DFT results

compound  case  functional  remark  upper limit of the stable charge-state range [e]  lower end of the stable charge-state range [e]
tetragonal TiBaO3  vanadium-for-Ti substitution  r2SCAN with HSE06 band edges  the perfect host is probably unstable at 0 K; this method missed its lab check  1  -2